Relaxed structures from a DFT study of these cases:
- H2O adsorbed on a full inhibitor layer of pivalic acid (bound by tBuCOOH → C5H9O2* + ½ H2; 3.8 per nm²) on bare Ru(0001)
- the reaction C5H9O2* + H2O → tBuCOOH + OH* at a full inhibitor layer of pivalic acid (bound by tBuCOOH → C5H9O2* + ½ H2; 3.8 per nm²) on bare Ru(0001)

They can include metastable forms and reference structures, such as a clean host or a free molecule. Learned potentials proposed many of the starting structures, and made any amorphous part.

A slab (C30H54O12Ru100), relaxed in r2SCAN+rVV10 with the first 50 atoms held:
196
Lattice="13.485 0 0 -6.7425 11.6784 0 0 0 27.5" pbc="T T F"
Ru 0 1.557 6
Ru 2.697 1.557 6
Ru 5.394 1.557 6
Ru 8.091 1.557 6
Ru 10.788 1.557 6
Ru -1.349 3.893 6
Ru 1.348 3.893 6
Ru 4.045 3.893 6
Ru 6.742 3.893 6
Ru 9.439 3.893 6
Ru -2.697 6.229 6
Ru 0 6.229 6
Ru 2.697 6.229 6
Ru 5.394 6.229 6
Ru 8.091 6.229 6
Ru -4.046 8.564 6
Ru -1.349 8.564 6
Ru 1.348 8.564 6
Ru 4.045 8.564 6
Ru 6.742 8.564 6
Ru -5.394 10.9 6
Ru -2.697 10.9 6
Ru 0 10.9 6
Ru 2.697 10.9 6
Ru 5.394 10.9 6
Ru 1.348 0.779 8.126
Ru 4.045 0.779 8.126
Ru 6.742 0.779 8.126
Ru 9.439 0.779 8.126
Ru 12.136 0.779 8.126
Ru 0 3.114 8.126
Ru 2.697 3.114 8.126
Ru 5.394 3.114 8.126
Ru 8.091 3.114 8.126
Ru 10.788 3.114 8.126
Ru -1.349 5.45 8.126
Ru 1.348 5.45 8.126
Ru 4.045 5.45 8.126
Ru 6.742 5.45 8.126
Ru 9.439 5.45 8.126
Ru -2.697 7.786 8.126
Ru 0 7.786 8.126
Ru 2.697 7.786 8.126
Ru 5.394 7.786 8.126
Ru 8.091 7.786 8.126
Ru -4.046 10.121 8.126
Ru -1.349 10.121 8.126
Ru 1.348 10.121 8.126
Ru 4.045 10.121 8.126
Ru 6.742 10.121 8.126
Ru 8.09 1.549 10.249
Ru 4.04 3.893 10.249
Ru 6.741 3.897 10.239
Ru -2.699 6.231 10.243
Ru 5.389 6.225 10.237
Ru 2.692 10.899 10.247
Ru -0.009 1.558 10.251
Ru 2.697 1.561 10.254
Ru 5.399 1.561 10.259
Ru 10.786 1.557 10.263
Ru -1.353 3.889 10.263
Ru 1.351 3.89 10.251
Ru 9.448 3.889 10.26
Ru -0.001 6.224 10.258
Ru 2.693 6.233 10.256
Ru 8.086 6.237 10.258
Ru -4.044 8.568 10.276
Ru -1.349 8.565 10.26
Ru 1.35 8.572 10.269
Ru 4.035 8.564 10.251
Ru 6.745 8.562 10.264
Ru -5.394 10.895 10.255
Ru -2.702 10.895 10.261
Ru 0.003 10.9 10.281
Ru 5.399 10.894 10.259
Ru 1.342 0.79 12.309
Ru 4.037 0.808 12.267
Ru 6.716 0.811 12.34
Ru 9.413 0.77 12.27
Ru 12.113 0.764 12.311
Ru 2.688 3.103 12.281
Ru 5.421 3.143 12.294
Ru 8.103 3.133 12.268
Ru 0.037 3.152 12.285
Ru -1.333 5.431 12.291
Ru 1.311 5.437 12.29
Ru 4.008 5.448 12.309
Ru 9.433 5.403 12.264
Ru 6.759 5.46 12.276
Ru 0.006 7.724 12.277
Ru -2.688 7.752 12.316
Ru 2.723 7.773 12.335
Ru 5.418 7.809 12.275
Ru -1.341 10.102 12.32
Ru 4.066 10.107 12.279
Ru 6.707 10.086 12.282
Ru -4.064 10.157 12.343
Ru 10.797 3.101 12.354
Ru 8.107 7.763 12.353
Ru 1.333 10.129 12.359
O 5.776 3.178 14.349
O 1.322 0.612 14.366
O 11.742 0.726 14.379
O 6.26 0.992 14.408
O 3.76 5.543 14.387
O -2.834 7.408 14.378
O 8.414 7.45 14.435
O 3.203 7.712 14.393
O -1.178 9.885 14.39
O 1.06 10.005 14.444
O -4.232 10.39 14.447
O 10.84 2.774 14.452
C 5.835 2.055 14.939
C -3.943 7.132 14.921
C 11.072 1.634 14.954
H 9.189 4.428 15.039
C 3.644 6.669 14.958
C -0.066 9.756 14.975
C -4.967 11.276 14.973
H 8.637 0.586 15.15
H -0.314 7.198 15.234
H 7.71 5.31 15.448
H 3.244 1.653 15.499
H 1.377 7.636 15.535
H 6.131 10.355 15.452
H 8.567 2.311 15.558
H 3.67 3.357 15.612
H 6.196 7.118 15.645
H -2.117 5.139 15.731
H 5.737 5.418 15.713
H 7.344 9.086 15.709
C 8.692 5.024 15.812
C 8.877 1.33 15.916
C 0.379 7.63 15.964
H 3.739 10.839 15.981
C 3.755 2.395 16.117
C 6.898 9.984 16.137
C 9.546 6.246 16.174
C 5.655 6.371 16.232
H 4.509 8.883 16.249
H -1.987 11.582 16.224
H -0.11 1.069 16.312
C 10.369 1.296 16.268
C 5.223 2 16.331
H -2.172 8.704 16.323
C -0.046 9.063 16.345
C 4.184 6.757 16.381
C -5.502 11.047 16.381
C -2.53 5.779 16.515
H 8.568 4.392 16.694
H -1.863 6.617 16.659
H 8.301 1.074 16.808
H 1.895 9.919 16.756
C 3.959 11.576 16.753
H 6.332 0.259 16.914
C 5.299 0.592 16.869
H 5.955 3.973 16.901
H 0.365 6.996 16.854
C 4.088 8.16 16.941
H -3.92 9.665 16.851
C 0.647 0.645 16.967
H 10.441 3.325 17.004
H 3.524 4.76 16.951
C -1.402 9.016 17.025
H 5.002 11.482 17.035
H 1.419 1.398 17.118
H 3.249 2.445 17.084
H 8.021 7.494 17.122
H 3.058 8.431 17.14
H 6.424 9.727 17.086
H 6.125 6.295 17.214
C 10.693 2.328 17.343
C 5.911 2.965 17.297
C 3.452 5.783 17.305
C 0.982 9.675 17.288
C -4.459 10.478 17.325
H -2.558 5.211 17.448
H 2.397 6.047 17.395
C 8.944 6.978 17.378
H -1.68 9.977 17.442
H 6.926 2.637 17.523
H 11.753 2.31 17.606
H -3.745 11.241 17.628
H 3.35 11.351 17.631
H -3.838 7.705 17.783
H 0.603 10.58 17.761
H 0.2 0.422 17.939
H 4.879 0.555 17.877
H 4.642 8.212 17.883
H -1.357 8.304 17.853
H 1.212 8.966 18.088
H 10.114 2.106 18.244
H 5.347 2.988 18.233
H 8.727 6.248 18.163
H -4.951 10.096 18.223
H 3.902 5.836 18.3

A slab (C25H46O11Ru100), relaxed in r2SCAN+rVV10 with the first 50 atoms held:
182
Lattice="13.485 0 0 -6.7425 11.6784 0 0 0 27.5" pbc="T T F"
Ru 0 1.557 6
Ru 2.697 1.557 6
Ru 5.394 1.557 6
Ru 8.091 1.557 6
Ru 10.788 1.557 6
Ru -1.349 3.893 6
Ru 1.348 3.893 6
Ru 4.045 3.893 6
Ru 6.742 3.893 6
Ru 9.439 3.893 6
Ru -2.697 6.229 6
Ru 0 6.229 6
Ru 2.697 6.229 6
Ru 5.394 6.229 6
Ru 8.091 6.229 6
Ru -4.046 8.564 6
Ru -1.349 8.564 6
Ru 1.348 8.564 6
Ru 4.045 8.564 6
Ru 6.742 8.564 6
Ru -5.394 10.9 6
Ru -2.697 10.9 6
Ru 0 10.9 6
Ru 2.697 10.9 6
Ru 5.394 10.9 6
Ru 1.348 0.779 8.126
Ru 4.045 0.779 8.126
Ru 6.742 0.779 8.126
Ru 9.439 0.779 8.126
Ru 12.136 0.779 8.126
Ru 0 3.114 8.126
Ru 2.697 3.114 8.126
Ru 5.394 3.114 8.126
Ru 8.091 3.114 8.126
Ru 10.788 3.114 8.126
Ru -1.349 5.45 8.126
Ru 1.348 5.45 8.126
Ru 4.045 5.45 8.126
Ru 6.742 5.45 8.126
Ru 9.439 5.45 8.126
Ru -2.697 7.786 8.126
Ru 0 7.786 8.126
Ru 2.697 7.786 8.126
Ru 5.394 7.786 8.126
Ru 8.091 7.786 8.126
Ru -4.046 10.121 8.126
Ru -1.349 10.121 8.126
Ru 1.348 10.121 8.126
Ru 4.045 10.121 8.126
Ru 6.742 10.121 8.126
Ru 1.35 3.892 10.243
Ru 4.042 3.893 10.246
Ru 6.746 3.9 10.244
Ru -2.698 6.232 10.245
Ru 5.392 6.226 10.246
Ru 2.694 10.896 10.244
Ru 5.399 10.887 10.25
Ru -0.001 1.565 10.256
Ru 2.699 1.562 10.253
Ru 5.399 1.559 10.26
Ru 8.092 1.554 10.261
Ru 10.776 1.556 10.256
Ru -1.343 3.889 10.257
Ru 9.446 3.885 10.253
Ru 0.001 6.224 10.252
Ru 2.693 6.23 10.256
Ru 8.086 6.239 10.256
Ru -4.043 8.568 10.282
Ru -1.35 8.563 10.258
Ru 1.354 8.567 10.265
Ru 4.045 8.563 10.252
Ru 6.746 8.56 10.262
Ru -5.391 10.897 10.259
Ru -2.704 10.895 10.263
Ru -0.001 10.908 10.275
Ru 1.342 0.795 12.313
Ru 4.04 0.802 12.271
Ru 6.719 0.814 12.333
Ru 9.486 0.756 12.346
Ru 12.149 0.801 12.271
Ru 0.002 3.142 12.299
Ru 2.687 3.105 12.278
Ru 5.418 3.142 12.288
Ru 8.138 3.122 12.275
Ru 10.804 3.123 12.298
Ru -1.346 5.409 12.296
Ru 1.311 5.443 12.293
Ru 4.012 5.446 12.309
Ru 9.445 5.383 12.262
Ru 6.761 5.457 12.281
Ru -2.683 7.749 12.316
Ru 0.012 7.727 12.275
Ru 2.723 7.765 12.333
Ru 5.417 7.815 12.277
Ru -1.338 10.105 12.32
Ru 1.307 10.114 12.321
Ru 6.724 10.091 12.278
Ru 4.055 10.169 12.328
Ru 8.111 7.755 12.359
Ru -4.074 10.159 12.352
O 3.566 11.368 14.005
O 5.721 3.166 14.338
O 1.229 0.588 14.364
O 6.371 1.022 14.423
O 3.796 5.541 14.392
O 8.44 7.28 14.423
O -2.807 7.355 14.377
O 3.226 7.706 14.383
O -1.147 9.889 14.394
O 1.084 10.063 14.433
O -4.319 10.37 14.459
H 2.845 10.952 14.511
C 5.842 2.049 14.931
C -3.903 6.987 14.897
H 9.184 4.27 14.973
C 3.663 6.666 14.959
C -0.036 9.795 14.981
C -5.082 11.241 14.971
H -0.245 7.234 15.278
H 6.009 10.211 15.426
H 3.231 1.627 15.472
H -2.022 5.051 15.54
H 7.742 5.113 15.549
H 1.443 7.709 15.534
H 3.639 3.331 15.624
H 6.19 7.193 15.685
H 7.281 8.998 15.681
C 8.76 4.838 15.81
H 5.786 5.482 15.769
C 0.457 7.69 15.985
C 3.734 2.359 16.108
C 9.628 6.064 16.124
C 6.797 9.876 16.11
H -0.456 0.846 16.241
H -2.014 11.552 16.187
C 5.206 1.969 16.311
C 5.662 6.439 16.272
H -2.109 8.657 16.305
H 4.28 8.938 16.286
C -2.439 5.577 16.404
C 4.172 6.767 16.391
C 0 9.117 16.356
C -5.663 10.993 16.357
H 8.741 4.18 16.682
H -1.774 6.396 16.658
H 6.322 0.225 16.847
C 5.287 0.554 16.829
H 1.924 10.039 16.81
C 0.363 0.549 16.896
H 5.948 3.933 16.908
H 0.475 7.072 16.886
H -4.019 9.697 16.892
H 1.043 1.397 16.993
H 3.662 4.727 16.952
C 3.973 8.154 16.976
C -1.367 9.006 17.019
H 3.222 2.379 17.074
H 8.122 7.282 17.126
H 6.332 9.603 17.058
H -2.466 4.881 17.247
H 2.931 8.306 17.226
C 5.922 2.913 17.278
C 3.478 5.741 17.289
H 2.4 5.907 17.319
H 6.112 6.389 17.266
C 9.077 6.808 17.347
C 0.999 9.767 17.313
C -4.601 10.503 17.332
H 6.949 2.579 17.446
H -1.702 9.948 17.441
H -3.923 11.31 17.611
H -3.711 7.575 17.684
H 4.886 0.503 17.844
H -1.296 8.287 17.839
H 0.583 10.657 17.779
H -0.046 0.319 17.883
H 4.555 8.243 17.897
H 1.232 9.067 18.119
H 5.402 2.907 18.239
H 8.931 6.098 18.165
H -5.082 10.133 18.242
H 3.866 5.842 18.306
